Relaxed structures from a DFT study of Mo on Si's site at the C core of the basal 30° Shockley partial in SiC (P63mc)

They can include metastable forms and reference structures, such as a clean host or a free molecule. Learned potentials proposed many of the starting structures, and made any amorphous part.

The defect in the dipole's cell (C448MoSi447, net moment 2 μB), relaxed in r2SCAN:
896
Lattice="19.1785 -20.1684 -0.681 18.2296 20.1684 0.7312 0 0 12.3107" pbc="T T T"
Si 17.152 0.31 0.035
Si 20.819 -2.199 0.135
C 15.401 -0.332 0.092
Si 11.92 0.235 0.064
C 17.266 -17.957 0.189
Si 20.829 -17.332 0.192
C 20.883 -15.442 0.247
C 20.897 -5.353 0.243
Si 19.106 -4.729 0.23
C 19.054 -2.834 0.161
C 24.432 -2.799 0.186
Si 15.494 -2.221 0.196
Si 26.209 -2.137 0.198
C 15.55 -15.434 0.285
Si 19.11 -14.809 0.259
C 19.139 -12.913 0.29
C 24.497 -12.923 0.314
Si 15.584 -12.288 0.325
Si 20.923 -12.289 0.291
C 15.592 -10.404 0.325
C 20.931 -10.397 0.303
Si 17.369 -9.772 0.302
Si 22.713 -9.761 0.324
C 17.362 -7.88 0.285
C 22.706 -7.86 0.318
Si 15.583 -7.262 0.299
Si 20.919 -7.244 0.284
C 15.564 -5.377 0.273
Si 13.784 -4.759 0.312
Si 24.473 -4.695 0.279
C 13.745 -2.867 0.276
Si 10.252 -2.31 0.335
C 13.805 -12.903 0.364
C 10.257 -10.391 0.427
C 26.286 -10.398 0.386
Si 12.037 -9.775 0.376
C 12.033 -7.893 0.356
Si 10.253 -7.286 0.416
Si 26.284 -7.21 0.393
C 10.25 -5.414 0.42
C 26.28 -5.298 0.359
Si 28.07 -9.765 0.452
C 28.066 -7.853 0.478
Si 8.48 -4.785 0.493
Si 29.895 -4.698 0.544
C 8.489 -2.904 0.53
C 31.673 -5.349 0.597
C 29.939 -2.8 0.604
Si 4.995 -2.223 0.645
Si 8.653 0.239 0.578
C 3.217 -2.846 0.662
Si 31.753 -2.191 0.689
C 5.069 -0.329 0.741
C 31.879 -0.297 0.836
Si 3.32 0.312 0.771
Si 35.418 0.321 0.835
Si 30.142 0.345 0.91
C 3.418 2.202 0.869
Si 7.031 2.798 0.934
C 8.811 2.106 1.039
C 30.202 2.243 1.025
Si 33.737 2.845 0.96
C 7.082 4.693 0.997
Si 5.296 5.342 0.964
Si 7.108 7.867 1.041
Si 28.48 2.972 1.142
Si 10.704 5.316 1.138
Si 32.016 5.375 1.069
C 10.697 7.229 1.134
C 28.49 4.827 1.164
Si 26.71 5.42 1.242
C 26.709 7.298 1.232
Si 12.477 7.861 1.213
Si 28.488 7.904 1.173
C 12.467 9.76 1.219
Si 24.926 10.399 1.227
C 24.928 12.28 1.222
Si 12.473 12.925 1.249
C 25 2.253 1.317
C 12.505 4.688 1.274
C 23.184 4.753 1.324
Si 16.081 5.35 1.336
Si 21.406 5.372 1.346
C 16.054 7.247 1.289
C 21.385 7.264 1.312
Si 17.83 7.876 1.308
Si 23.155 7.896 1.286
C 17.819 9.766 1.294
C 23.15 9.776 1.266
Si 14.25 10.393 1.264
Si 19.597 10.399 1.293
C 14.254 12.293 1.283
C 19.603 12.292 1.299
Si 17.827 12.915 1.308
Si 23.158 12.907 1.268
C 17.852 14.805 1.338
C 23.172 14.79 1.298
Si 16.08 15.439 1.338
Si 21.408 15.43 1.334
Si 25.075 0.353 1.439
C 19.713 2.215 1.432
Si 12.579 2.786 1.395
Si 17.927 2.837 1.434
Si 23.226 2.865 1.374
C 17.869 4.726 1.364
C 16.13 17.334 1.398
Si 17.92 17.964 1.414
C 23.344 -0.297 1.528
Si 19.811 0.32 1.538
C 14.384 2.189 1.452
C 17.999 19.859 1.492
C 18.064 -0.322 1.58
Si 14.47 0.296 1.613
C 19.926 -17.959 1.716
Si 18.162 -17.329 1.737
C 16.396 -2.847 1.735
C 21.731 -2.822 1.697
Si 18.153 -2.211 1.689
Si 23.502 -2.181 1.691
C 12.682 -0.368 1.71
C 18.212 -15.439 1.792
Si 16.444 -14.805 1.823
Si 21.788 -14.814 1.796
C 21.816 -12.915 1.828
Si 18.25 -12.29 1.834
C 18.259 -10.402 1.84
Si 20.038 -9.767 1.838
C 14.695 -7.881 1.847
C 20.031 -7.872 1.825
Si 18.248 -7.253 1.817
C 18.227 -5.365 1.781
C 23.582 -5.334 1.82
Si 16.443 -4.741 1.794
Si 21.783 -4.717 1.776
C 27.207 -2.72 1.817
Si 12.837 -2.244 1.814
C 16.47 -12.913 1.854
Si 12.923 -12.275 1.914
Si 23.604 -12.292 1.85
C 12.927 -10.398 1.906
C 23.608 -10.395 1.869
Si 14.702 -9.772 1.867
Si 25.392 -9.757 1.915
C 25.387 -7.846 1.921
Si 12.914 -7.267 1.883
Si 23.597 -7.229 1.862
C 12.895 -5.38 1.868
Si 11.114 -4.759 1.942
Si 27.191 -4.653 1.904
C 11.07 -2.831 1.948
Si 9.364 -9.775 1.974
C 9.362 -7.899 1.961
Si 7.589 -7.277 2.02
Si 28.965 -7.222 2.035
C 7.598 -5.401 2.041
C 28.975 -5.316 2.052
Si 5.837 -4.752 2.102
Si 7.662 -2.262 2.112
Si 29.051 -2.159 2.144
Si 32.581 -4.721 2.16
C 5.874 -2.858 2.158
C 32.631 -2.824 2.227
Si 2.345 -2.209 2.212
C 7.82 -0.371 2.189
Si 34.43 -2.201 2.265
C 2.415 -0.314 2.288
Si 0.663 0.319 2.312
Si 6.018 0.288 2.27
Si 27.636 0.551 2.348
C 34.518 -0.306 2.363
Si 32.76 0.33 2.401
C 6.112 2.176 2.44
Si 4.333 2.821 2.426
C 29.274 -0.293 2.455
C 32.843 2.22 2.494
C 4.388 4.714 2.486
Si 9.792 2.739 2.628
Si 31.091 2.862 2.566
C 9.794 4.654 2.634
C 31.124 4.75 2.614
Si 8 5.313 2.559
C 8.008 7.226 2.584
C 27.621 2.369 2.706
Si 29.37 5.419 2.695
C 29.376 7.296 2.704
Si 9.794 7.857 2.657
C 9.786 9.761 2.683
Si 11.57 10.396 2.748
Si 25.853 2.918 2.826
C 25.828 4.791 2.799
Si 13.402 5.334 2.811
Si 24.055 5.397 2.847
C 13.379 7.235 2.768
C 24.044 7.282 2.822
Si 15.157 7.868 2.816
Si 20.495 7.884 2.849
Si 25.818 7.903 2.778
C 15.146 9.761 2.81
C 20.486 9.77 2.831
C 25.816 9.777 2.758
Si 16.927 10.395 2.831
Si 22.262 10.402 2.81
C 11.569 12.303 2.774
C 16.932 12.292 2.843
C 22.267 12.289 2.81
Si 15.153 12.916 2.831
Si 20.495 12.914 2.838
C 11.621 2.135 2.911
C 22.36 2.23 2.933
C 15.199 4.716 2.879
C 20.53 4.736 2.897
Si 18.749 5.361 2.896
C 18.723 7.255 2.854
C 15.178 14.809 2.862
C 20.515 14.801 2.868
Si 18.748 15.435 2.886
C 18.792 17.329 2.943
C 26.056 -0.247 2.991
Si 22.449 0.335 3.049
C 17.055 2.206 2.988
Si 15.263 2.827 2.97
Si 20.581 2.847 2.957
C 15.413 -0.337 3.142
C 20.702 -0.311 3.096
Si 17.159 0.31 3.097
C 19.052 -2.834 3.242
Si 20.817 -2.199 3.216
C 17.265 -17.957 3.266
Si 20.829 -17.333 3.268
C 20.883 -15.442 3.325
Si 19.11 -14.809 3.336
C 15.565 -5.378 3.347
C 20.897 -5.353 3.322
Si 19.106 -4.729 3.31
C 13.748 -2.872 3.338
C 24.449 -2.787 3.263
Si 15.497 -2.225 3.263
Si 26.237 -2.117 3.281
Si 11.8 0.252 3.301
C 15.551 -15.434 3.362
C 13.805 -12.904 3.441
C 19.139 -12.913 3.368
C 24.498 -12.923 3.391
Si 15.584 -12.288 3.401
Si 20.923 -12.289 3.368
C 15.592 -10.404 3.4
C 20.931 -10.398 3.38
Si 17.369 -9.772 3.379
Si 22.713 -9.762 3.402
C 12.033 -7.893 3.433
C 17.363 -7.88 3.361
C 22.705 -7.862 3.396
Si 15.584 -7.262 3.377
Si 20.918 -7.244 3.363
C 26.283 -5.298 3.435
Si 13.785 -4.762 3.386
Si 24.479 -4.689 3.356
C 10.256 -10.39 3.505
C 26.287 -10.402 3.463
Si 12.037 -9.775 3.452
Si 28.07 -9.765 3.53
Si 10.253 -7.288 3.485
Si 26.285 -7.21 3.47
C 10.248 -5.417 3.49
C 28.066 -7.853 3.556
Si 8.476 -4.793 3.581
Si 29.893 -4.699 3.626
C 8.475 -2.919 3.64
Si 10.23 -2.317 3.595
C 31.672 -5.349 3.675
C 3.217 -2.845 3.733
C 29.935 -2.802 3.694
Si 4.996 -2.223 3.714
Si 31.747 -2.186 3.774
C 5.076 -0.328 3.784
Si 3.323 0.311 3.828
Si 8.595 0.264 3.831
C 31.859 -0.293 3.932
Si 35.419 0.321 3.913
C 3.418 2.201 3.943
Si 30.101 0.353 4.005
Si 7.033 2.803 4.014
Si 33.737 2.846 4.037
Si 5.297 5.343 4.04
C 8.814 2.14 4.082
C 30.204 2.241 4.109
C 7.08 4.696 4.073
Si 32.017 5.375 4.146
Si 7.11 7.862 4.118
C 10.22 -0.507 4.155
Si 28.475 2.928 4.229
C 28.486 4.803 4.245
Si 10.702 5.302 4.204
C 10.692 7.216 4.205
C 12.506 4.691 4.34
Si 26.713 5.415 4.32
C 26.71 7.295 4.31
Si 12.475 7.856 4.289
Si 28.487 7.907 4.251
C 12.465 9.756 4.297
C 23.15 9.776 4.343
Si 14.249 10.391 4.342
Si 24.927 10.399 4.304
C 24.929 12.281 4.298
Si 12.472 12.924 4.327
Si 23.158 12.908 4.343
C 25 2.262 4.391
Si 12.545 2.797 4.441
Si 23.227 2.866 4.449
C 17.869 4.726 4.444
C 23.184 4.754 4.401
Si 16.081 5.351 4.415
Si 21.407 5.373 4.423
C 16.055 7.247 4.368
C 21.385 7.265 4.389
Si 17.83 7.877 4.386
Si 23.155 7.897 4.363
C 17.819 9.766 4.372
Si 19.597 10.399 4.371
C 14.253 12.292 4.361
C 19.603 12.292 4.377
Si 17.827 12.915 4.386
C 17.852 14.804 4.416
C 23.173 14.791 4.37
Si 16.08 15.438 4.416
Si 21.408 15.43 4.409
Si 25.115 0.37 4.499
C 14.366 2.191 4.506
C 19.711 2.215 4.513
Si 17.925 2.836 4.515
C 16.131 17.333 4.476
Si 17.92 17.963 4.492
C 23.365 -0.289 4.589
Si 19.802 0.32 4.619
C 17.999 19.858 4.57
C 18.047 -0.321 4.662
Si 14.542 0.297 4.67
C 19.925 -17.96 4.792
Si 18.161 -17.33 4.814
C 16.387 -2.844 4.815
C 21.736 -2.82 4.772
Si 18.147 -2.21 4.768
Si 23.507 -2.173 4.763
C 12.851 -0.367 4.757
C 18.212 -15.44 4.87
Si 16.443 -14.805 4.901
Si 21.786 -14.811 4.874
C 16.469 -12.912 4.932
C 21.815 -12.913 4.905
Si 18.25 -12.29 4.912
Si 23.604 -12.293 4.928
C 18.258 -10.401 4.917
C 23.609 -10.396 4.947
Si 14.707 -9.778 4.944
Si 20.037 -9.768 4.916
C 14.706 -7.895 4.925
C 20.029 -7.872 4.903
Si 18.246 -7.253 4.895
Si 23.598 -7.229 4.938
C 12.928 -5.421 4.945
C 18.223 -5.365 4.86
C 23.583 -5.334 4.894
Si 16.438 -4.739 4.873
Si 21.785 -4.716 4.853
C 27.198 -2.73 4.898
Si 12.876 -2.263 4.883
Si 12.924 -12.275 4.991
C 12.928 -10.397 4.984
Si 25.393 -9.759 4.992
C 9.365 -7.892 5.039
C 25.388 -7.846 4.998
Si 12.93 -7.288 4.961
Si 11.155 -4.839 5.016
Si 27.189 -4.657 4.983
C 11.169 -3.01 5.018
Si 9.366 -9.771 5.053
Si 7.587 -7.28 5.099
Si 28.965 -7.223 5.113
C 7.589 -5.408 5.121
C 28.973 -5.32 5.13
Si 5.827 -4.759 5.179
Si 32.582 -4.723 5.237
C 5.841 -2.872 5.237
Si 7.6 -2.254 5.191
Si 29.022 -2.147 5.223
C 32.636 -2.827 5.303
Si 2.35 -2.21 5.288
Si 34.432 -2.201 5.341
C 7.61 -0.36 5.28
C 2.431 -0.315 5.363
C 34.525 -0.306 5.438
Si 0.669 0.317 5.388
Si 5.924 0.301 5.358
C 29.161 -0.262 5.516
Si 32.772 0.331 5.47
C 6.094 2.187 5.512
Si 4.325 2.831 5.502
C 32.847 2.221 5.572
Si 31.095 2.864 5.64
C 4.384 4.72 5.562
Si 8.001 5.31 5.636
Si 9.798 2.74 5.676
C 9.797 4.653 5.705
C 31.126 4.752 5.691
C 8.008 7.223 5.663
Si 9.793 7.851 5.733
C 27.592 2.373 5.779
Si 29.371 5.421 5.764
C 13.376 7.231 5.845
C 29.377 7.297 5.778
C 9.786 9.757 5.759
C 25.816 9.779 5.835
Si 11.569 10.394 5.826
C 10.243 -0.517 5.895
Si 25.839 2.929 5.901
C 25.823 4.798 5.879
Si 13.395 5.328 5.89
Si 24.052 5.401 5.924
C 18.724 7.256 5.932
C 24.043 7.284 5.9
Si 15.156 7.867 5.894
Si 20.496 7.885 5.926
Si 25.818 7.904 5.854
C 15.144 9.76 5.887
C 20.487 9.77 5.908
Si 16.926 10.394 5.909
Si 22.263 10.402 5.887
C 11.569 12.302 5.851
C 16.932 12.291 5.92
C 22.268 12.291 5.887
Si 15.153 12.915 5.909
Si 20.495 12.915 5.916
C 15.178 14.807 5.939
C 20.517 14.801 5.945
C 25.949 -0.284 6.048
C 11.638 2.155 5.969
C 22.365 2.23 6.01
Si 15.239 2.824 6.041
Si 20.586 2.847 6.034
C 15.192 4.714 5.957
C 20.532 4.736 5.974
Si 18.75 5.362 5.973
Si 18.749 15.436 5.964
C 18.795 17.33 6.02
Si 22.461 0.335 6.116
Si 27.59 0.554 6.142
C 17.04 2.206 6.065
C 15.399 -0.331 6.249
C 20.712 -0.312 6.169
Si 11.868 0.264 6.206
Si 17.15 0.311 6.192
C 17.266 -17.957 6.345
Si 20.824 -17.332 6.344
C 19.055 -2.835 6.316
C 24.433 -2.799 6.342
Si 20.82 -2.2 6.291
C 15.55 -15.434 6.44
C 20.882 -15.442 6.401
Si 19.109 -14.808 6.413
C 19.139 -12.913 6.445
Si 20.923 -12.289 6.446
C 17.362 -7.88 6.44
Si 20.919 -7.244 6.44
C 15.563 -5.377 6.428
C 20.898 -5.353 6.399
Si 19.107 -4.729 6.386
Si 24.473 -4.695 6.434
C 13.743 -2.863 6.433
Si 15.494 -2.22 6.352
Si 26.209 -2.137 6.353
C 13.805 -12.904 6.52
C 24.5 -12.926 6.469
Si 15.584 -12.288 6.48
C 15.592 -10.404 6.48
C 20.931 -10.397 6.458
C 26.287 -10.402 6.54
Si 12.037 -9.776 6.531
Si 17.369 -9.772 6.458
Si 22.713 -9.762 6.479
C 12.033 -7.894 6.511
C 22.706 -7.86 6.473
Si 15.583 -7.262 6.455
Si 26.284 -7.209 6.548
C 26.281 -5.298 6.515
Si 13.783 -4.757 6.468
Si 10.248 -2.321 6.489
C 10.257 -10.391 6.582
Si 28.069 -9.765 6.607
C 28.066 -7.853 6.633
Si 10.253 -7.287 6.572
C 10.25 -5.416 6.575
Si 8.479 -4.79 6.646
Si 29.895 -4.698 6.699
C 8.486 -2.914 6.681
Si 8.659 0.241 6.731
C 31.673 -5.349 6.752
C 3.215 -2.847 6.816
C 29.939 -2.8 6.759
Si 4.992 -2.225 6.798
Si 31.753 -2.191 6.845
C 5.063 -0.332 6.89
Si 3.316 0.311 6.923
C 31.879 -0.296 6.991
Si 35.418 0.321 6.99
C 3.41 2.202 7.016
Si 30.142 0.345 7.065
C 8.836 2.109 7.113
Si 7.038 2.785 7.08
Si 33.737 2.845 7.115
C 7.086 4.684 7.149
Si 5.299 5.338 7.117
C 30.202 2.243 7.181
Si 32.016 5.375 7.225
Si 7.111 7.861 7.196
Si 28.48 2.972 7.298
C 28.49 4.827 7.319
Si 10.696 5.298 7.282
C 10.69 7.213 7.281
Si 28.488 7.904 7.328
C 12.497 4.686 7.424
Si 26.71 5.42 7.397
C 16.055 7.247 7.444
C 26.708 7.298 7.388
Si 12.473 7.854 7.366
Si 23.155 7.896 7.441
C 12.465 9.755 7.374
C 17.819 9.766 7.45
C 23.15 9.776 7.421
Si 14.249 10.391 7.42
Si 19.597 10.399 7.449
Si 24.926 10.398 7.383
C 14.253 12.292 7.438
C 24.928 12.279 7.377
Si 12.472 12.924 7.405
Si 23.158 12.906 7.423
C 25.001 2.253 7.472
Si 12.522 2.79 7.525
Si 23.227 2.865 7.53
C 17.87 4.726 7.519
C 23.184 4.753 7.48
Si 16.081 5.351 7.49
Si 21.407 5.373 7.501
C 21.385 7.265 7.467
Si 17.83 7.877 7.463
C 19.603 12.292 7.454
Si 17.827 12.915 7.463
C 17.852 14.805 7.493
C 23.172 14.789 7.452
Si 16.08 15.438 7.493
Si 21.408 15.429 7.489
Si 25.075 0.353 7.594
C 14.341 2.19 7.589
C 19.713 2.215 7.586
Si 17.927 2.837 7.586
C 16.13 17.334 7.554
Si 17.92 17.963 7.57
C 17.999 19.859 7.647
C 18.064 -0.323 7.733
C 23.345 -0.297 7.684
Si 19.811 0.32 7.693
Si 18.153 -2.211 7.843
Si 23.502 -2.181 7.846
Si 14.454 0.297 7.761
C 19.925 -17.959 7.871
Si 18.162 -17.329 7.892
C 18.212 -15.439 7.947
C 18.227 -5.366 7.937
Si 16.443 -4.741 7.949
Si 21.783 -4.718 7.932
C 16.397 -2.849 7.888
C 21.731 -2.822 7.852
C 12.662 -0.35 7.854
Si 16.444 -14.805 7.978
Si 21.787 -14.814 7.95
C 16.469 -12.913 8.01
C 21.816 -12.915 7.982
Si 18.25 -12.29 7.989
Si 23.604 -12.293 8.005
C 18.259 -10.402 7.995
C 23.608 -10.395 8.024
Si 14.702 -9.772 8.022
Si 20.038 -9.768 7.994
C 14.695 -7.882 8.003
C 20.031 -7.872 7.98
Si 12.913 -7.268 8.038
Si 18.248 -7.253 7.972
Si 23.597 -7.229 8.017
C 12.894 -5.382 8.021
C 23.582 -5.334 7.976
C 27.207 -2.72 7.972
Si 12.829 -2.235 7.963
Si 12.923 -12.275 8.069
C 12.927 -10.398 8.062
Si 9.364 -9.775 8.13
Si 25.392 -9.757 8.069
C 9.362 -7.899 8.117
C 25.387 -7.846 8.075
Si 11.114 -4.76 8.097
Si 27.191 -4.653 8.06
C 11.067 -2.832 8.104
Si 7.589 -7.278 8.176
Si 28.965 -7.222 8.19
C 7.596 -5.403 8.197
C 28.975 -5.316 8.207
Si 5.834 -4.755 8.256
Si 32.581 -4.722 8.315
C 5.868 -2.864 8.311
Si 7.656 -2.275 8.257
Si 29.051 -2.159 8.299
C 7.804 -0.395 8.319
C 32.631 -2.824 8.382
Si 2.344 -2.21 8.367
Si 34.43 -2.201 8.42
C 2.414 -0.315 8.442
Si 6.009 0.282 8.416
C 34.519 -0.306 8.519
Si 0.662 0.319 8.467
Si 27.636 0.551 8.503
C 29.274 -0.293 8.61
Si 32.761 0.33 8.556
C 6.089 2.172 8.571
Si 4.322 2.82 8.569
C 4.387 4.714 8.639
C 32.843 2.22 8.65
Si 9.753 2.72 8.74
Si 31.091 2.861 8.721
Si 7.996 5.31 8.715
C 8.007 7.224 8.741
C 9.786 4.643 8.783
C 31.124 4.75 8.77
Si 9.792 7.856 8.807
C 9.786 9.76 8.835
C 27.621 2.369 8.861
Si 29.37 5.419 8.85
C 13.379 7.232 8.92
C 29.376 7.296 8.859
Si 25.818 7.903 8.933
C 25.815 9.777 8.914
Si 11.569 10.395 8.903
C 11.569 12.302 8.929
Si 25.853 2.918 8.982
C 15.196 4.713 9.029
C 25.828 4.791 8.955
Si 13.399 5.331 8.964
Si 24.056 5.397 9.002
C 18.723 7.255 9.009
C 24.044 7.282 8.978
Si 15.157 7.867 8.97
Si 20.495 7.884 9.004
C 15.145 9.76 8.965
C 20.486 9.77 8.986
Si 16.926 10.395 8.986
Si 22.262 10.401 8.965
C 16.932 12.292 8.998
C 22.267 12.289 8.965
Si 15.153 12.916 8.987
Si 20.495 12.914 8.994
C 15.178 14.808 9.017
C 20.515 14.8 9.023
Si 18.748 15.435 9.041
C 26.056 -0.247 9.147
C 11.596 2.136 9.082
C 17.05 2.205 9.132
C 22.36 2.23 9.088
Si 15.256 2.823 9.107
Si 20.581 2.847 9.111
C 20.53 4.736 9.052
Si 18.748 5.361 9.05
C 18.792 17.329 9.098
Si 17.156 0.309 9.246
Si 22.449 0.335 9.204
C 15.41 -0.338 9.288
C 20.702 -0.312 9.251
C 17.267 -17.957 9.422
Si 20.829 -17.333 9.422
C 19.052 -2.835 9.397
C 24.449 -2.787 9.418
Si 15.495 -2.226 9.414
Si 20.817 -2.199 9.371
Si 26.237 -2.117 9.437
C 15.551 -15.434 9.517
C 20.883 -15.442 9.479
Si 19.11 -14.809 9.491
C 19.139 -12.913 9.523
C 24.496 -12.921 9.545
Si 20.923 -12.289 9.523
C 20.931 -10.398 9.535
Si 17.369 -9.772 9.535
C 17.363 -7.88 9.516
Si 15.584 -7.263 9.532
Si 20.918 -7.244 9.518
C 15.565 -5.378 9.502
C 20.897 -5.354 9.478
Si 13.785 -4.762 9.537
Si 19.106 -4.729 9.465
Si 24.479 -4.689 9.512
C 13.747 -2.874 9.484
Si 11.789 0.25 9.456
C 13.806 -12.904 9.597
Si 15.584 -12.288 9.556
Si 26.285 -12.301 9.591
C 15.592 -10.404 9.555
C 26.286 -10.398 9.616
Si 12.037 -9.775 9.607
Si 22.713 -9.762 9.557
C 12.033 -7.893 9.589
C 22.705 -7.861 9.551
Si 10.253 -7.287 9.64
Si 26.285 -7.21 9.624
C 10.248 -5.416 9.646
C 26.283 -5.298 9.59
C 10.256 -10.39 9.661
Si 28.07 -9.765 9.685
C 28.067 -7.853 9.71
Si 8.475 -4.793 9.736
Si 10.226 -2.316 9.749
C 31.672 -5.349 9.83
Si 29.893 -4.699 9.782
C 8.471 -2.919 9.793
C 29.935 -2.802 9.849
C 3.217 -2.846 9.888
Si 4.996 -2.225 9.869
Si 31.747 -2.187 9.929
C 5.076 -0.33 9.938
Si 8.559 0.224 9.949
Si 3.323 0.311 9.983
C 31.859 -0.293 10.087
Si 35.42 0.321 10.069
C 8.701 2.072 10.093
C 3.419 2.201 10.096
Si 6.99 2.796 10.144
Si 30.102 0.353 10.16
Si 33.737 2.846 10.193
C 7.075 4.694 10.229
Si 5.294 5.345 10.195
C 10.209 -0.501 10.308
C 30.204 2.241 10.265
Si 32.017 5.375 10.302
C 10.697 7.228 10.349
Si 28.475 2.928 10.385
C 28.486 4.803 10.401
Si 10.702 5.312 10.353
Si 12.477 7.859 10.441
Si 28.487 7.907 10.406
C 25 2.262 10.546
C 12.509 4.689 10.497
Si 26.713 5.415 10.475
C 16.053 7.245 10.522
C 21.385 7.265 10.545
C 26.71 7.295 10.465
Si 17.829 7.876 10.541
Si 23.155 7.896 10.518
C 12.467 9.758 10.452
C 17.819 9.765 10.527
C 23.15 9.776 10.499
Si 14.25 10.392 10.497
Si 19.597 10.398 10.527
Si 24.927 10.399 10.46
C 14.254 12.293 10.516
C 19.603 12.292 10.532
C 24.929 12.281 10.454
Si 12.472 12.924 10.482
Si 17.827 12.915 10.542
Si 23.158 12.907 10.499
C 23.172 14.789 10.526
C 14.392 2.186 10.648
Si 12.583 2.796 10.595
Si 23.227 2.866 10.604
C 17.867 4.724 10.597
C 23.183 4.754 10.557
Si 16.079 5.348 10.568
Si 21.406 5.373 10.578
C 17.852 14.804 10.572
Si 16.08 15.438 10.571
Si 21.408 15.43 10.565
C 16.131 17.334 10.631
Si 17.92 17.964 10.648
C 23.365 -0.289 10.744
Si 25.114 0.37 10.654
C 19.71 2.215 10.666
Si 17.923 2.834 10.665
C 18 19.859 10.726
C 18.045 -0.321 10.814
Si 14.545 0.29 10.819
Si 19.801 0.319 10.773
C 19.929 -17.96 10.949
C 21.735 -2.82 10.927
Si 18.146 -2.21 10.922
Si 23.507 -2.173 10.918
C 12.857 -0.386 10.898
Si 18.164 -17.33 10.97
C 18.213 -15.44 11.025
Si 21.785 -14.811 11.029
C 18.223 -5.364 11.015
C 23.583 -5.334 11.05
Si 16.438 -4.739 11.027
Si 21.785 -4.716 11.008
C 16.385 -2.844 10.968
Si 12.88 -2.272 11.032
Si 16.444 -14.805 11.056
C 16.469 -12.912 11.088
C 21.815 -12.913 11.061
Si 12.924 -12.274 11.146
Si 18.25 -12.29 11.067
Si 23.603 -12.292 11.084
C 12.928 -10.397 11.139
C 18.259 -10.402 11.073
C 23.609 -10.394 11.102
Si 14.707 -9.777 11.1
Si 20.038 -9.768 11.071
Si 25.393 -9.757 11.147
C 14.705 -7.894 11.08
C 20.03 -7.872 11.058
Si 12.93 -7.287 11.116
Si 18.246 -7.253 11.05
Si 23.598 -7.229 11.093
C 12.927 -5.419 11.099
Si 27.188 -4.657 11.138
C 27.198 -2.73 11.053
Si 9.366 -9.771 11.208
C 9.365 -7.891 11.195
C 25.388 -7.845 11.153
Si 11.153 -4.837 11.172
C 11.166 -3.005 11.174
Si 7.588 -7.278 11.255
Si 28.965 -7.224 11.268
C 7.589 -5.405 11.278
C 28.973 -5.32 11.286
Si 5.826 -4.759 11.335
Si 7.597 -2.258 11.348
Si 32.582 -4.723 11.392
C 5.839 -2.874 11.393
Si 2.352 -2.21 11.445
Si 29.022 -2.147 11.378
C 7.608 -0.37 11.439
C 32.636 -2.827 11.458
Si 34.432 -2.201 11.497
C 2.434 -0.314 11.52
Si 0.671 0.317 11.545
Si 5.923 0.299 11.515
C 34.525 -0.306 11.594
Si 32.772 0.331 11.625
C 29.161 -0.262 11.671
C 6.09 2.186 11.671
C 32.847 2.221 11.727
Mo 9.873 2.674 11.737
Si 4.323 2.831 11.659
C 4.383 4.721 11.719
Si 31.095 2.864 11.795
C 31.126 4.752 11.846
Si 7.99 5.327 11.794
C 7.999 7.238 11.817
C 27.591 2.373 11.934
C 9.791 4.752 11.874
Si 29.371 5.421 11.919
C 29.377 7.297 11.933
Si 9.793 7.85 11.887
C 9.787 9.758 11.914
C 10.255 -0.49 12.043
C 25.822 4.798 12.034
Si 13.397 5.329 12.048
C 13.375 7.232 12
Si 15.155 7.867 12.049
Si 25.818 7.904 12.01
C 15.145 9.76 12.042
C 25.816 9.779 11.991
Si 11.57 10.395 11.981
Si 22.263 10.402 12.043
C 11.569 12.302 12.006
C 22.268 12.291 12.043
Si 25.838 2.929 12.056
C 15.194 4.711 12.112
C 20.531 4.735 12.129
Si 18.749 5.36 12.127
Si 24.052 5.401 12.08
C 18.723 7.255 12.087
C 24.043 7.284 12.055
Si 20.495 7.884 12.082
C 20.487 9.77 12.064
Si 16.926 10.394 12.064
C 16.932 12.291 12.076
Si 15.153 12.916 12.064
Si 20.495 12.914 12.071
C 15.179 14.808 12.095
C 20.517 14.802 12.101
Si 18.749 15.436 12.119
C 25.948 -0.285 12.203
C 11.826 2.099 12.162
C 17.047 2.205 12.219
C 22.363 2.23 12.165
Si 15.251 2.821 12.197
Si 20.583 2.847 12.188
C 18.796 17.331 12.176
C 20.71 -0.312 12.324
Si 22.46 0.335 12.271
Si 27.59 0.555 12.297
